DFT results

Stillinger-Weber (force field) predicts that CdZn3Te3Se in Pmm2 has an average volume per atom of 28 Å³ per atom.

SevenNet-0+D3(BJ) (machine-learned potential) gives monoclinic NbO8TaY2 in P2, monoclinic an average volume per atom of 12 Å³ per atom.